First-principles data

formula	system	functional	remark	+2/0 trap level above the valence band edge of 4H-SiC [eV]
O vacancy near the interface of nitrided SiO2 on 4H-SiC(11-20)	z = 4.6 Å into a-SiO2 (z = 0 at interface 1), bonding neighbors: 2 Si	HISS	one site in one model; the same calculation in HSE06 missed its lab check	0.29